Simulation summary

DFT-HSE06 run on indium(III) telluride (In2Te3) in #167, using the Sc2Te3 cell parameters finished: calculated bandgap = 0.00 eV; vs expt.: unstrained In2Te3 (α, F-43m): band gap = 1.2 eV (0 K)
DFT-r2SCAN run on Zn2SSe in #115 finished: calculated bandgap = 2.18 eV